Calculated properties

| Compound | Space group | Theory | Formation energy [eV per atom] |
|---|---|---|---|
| GaInSc₂O₆ | R3̄ | MACE-MPA-0+D3(BJ) (machine-learned potential) | -2.73 |